An O atom (bonded to C, and to C of the surface; accepting an H bond from O) of intact adsorbed acetylacetone (enol) on clean diamond(100)-(2×1) surface with symmetric dimers (coverage 0.99 per nm²) was studied in PBEsol ΔSCF on r²SCAN+rVV10 geometries (remark: at best metastable, as a reacted form is lower), where its binding energy Eb of the oxygen 1s level with respect to the vacuum level of the surface without adsorbates (calibrated to one measured line) equals 538.10 eV. An O atom (bonded to 2 Si at 1.63 to 1.72 Å with an angle of 135°; 2.9 Å from the defect's centre; 0.5 Å into the Si from the interface) at a Si vacancy (charge -2; 2.1 Å into the Si from the interface) in a stack of Si(001)–SiO2 interface subjected to a biaxial compression of 1.5% was studied in HSE06 ΔSCF (remark: atoms' shifts narrowly missed their lab check; one small model of the interface), where its O 1s CLS vs. the same atom with the defect absent equals -1.47 eV.